Simulation summary

r²SCAN predicts that Pd substituting for W in hP12-WB2 in P63/mmc (6.25% Pd) has a density of states within about 0.4 eV of the Fermi level of 0.252 states/eV per atom. HSE03 predicts that a (10-10)-oriented Mg2FeGa3 surface in P63/mmc, #194 (d_slab = 13.5 Å) (remark: doubtful) has a spin polarisation near the Fermi level of -5.79 %. HSE12s gives a (100)-oriented ScZr2Au6 surface in C2/m, #12 (d_slab = 4.3 Å) a density of states within about 0.2 eV of the Fermi level of 0.580 states/eV per atom. HSE06 gives ordered MoSe0.25Te1.75 in Cm, #8 a computed widest gap near the Fermi level of 1.124 eV and a computed gap between filled and empty levels of 1.124 eV.